Computed values

| compound | space group | theory | magnetic moment per atom [Bohr magnetons per atom] |
|---|---|---|---|
| Li₂MnVF₆ | No. 146 | r²SCAN+U | 0.20 |
| MoCoIr2 | Amm2 | r2SCAN | 0.00 |